Computed values

Compound, Case, Method, Remark, Result
InGaZnO4 in the amorphous state, "O atom (bonded to 1 In, 1 Ga and 2 Zn; 2.74 Å from the defect) at interstitial H (charge -1; as H on metal; nearest metals Zn at 1.7 Å, Zn at 1.8 Å, In at 2.2 Å, Zn at 2.5 Å and In at 3.2 Å)", r2SCAN, such values missed their lab check; a learned potential made the glass; usually not the lowest form at this charge, quadrupole coupling C_Q of ¹⁷O -2.13 MHz; field-gradient asymmetry η 0.81
amorphous InGaO_x (In/Ga = 3/1), "O atom (bonded to 2 In and 1 Ga; 3.11 Å from the defect) at an O vacancy (charge +2; the missing O was bonded to 2 In and 1 Ga; nearest metals In at 2.4 Å, In at 2.5 Å, Ga at 3.0 Å, In at 3.2 Å and Ga at 3.4 Å)", HSE06 on r2SCAN geometries, such values missed their lab check; a learned potential made the glass, quadrupole coupling C_Q of ¹⁷O 4.31 MHz
amorphous In-Ga-Zn-O (In:Ga:Zn = 4:2:3), "O atom (bonded to 2 In and 2 Zn; 3.44 Å from the defect) at interstitial H (charge -1; as H on metal; nearest metals Ga at 1.6 Å, Zn at 2.0 Å, In at 2.7 Å, Zn at 3.0 Å and Zn at 3.3 Å)", r2SCAN, "such values missed their lab check; a learned potential made the glass; usually not the lowest form at this charge; the sign means little, as η is near 1", quadrupole coupling C_Q of ¹⁷O -2.14 MHz; field-gradient asymmetry η 0.98
amorphous In-Ga-Zn-O (In:Ga:Zn = 2:2:1), "O atom (bonded to 3 Ga; 3.01 Å from the defect) at interstitial H (charge +1; as a hydroxyl; nearest metals Ga at 2.4 Å, Ga at 2.4 Å, In at 2.9 Å, In at 3.1 Å and Ga at 3.1 Å)", LAK on r2SCAN geometries, such values missed their lab check; a learned potential made the glass, quadrupole coupling C_Q of ¹⁷O 4.12 MHz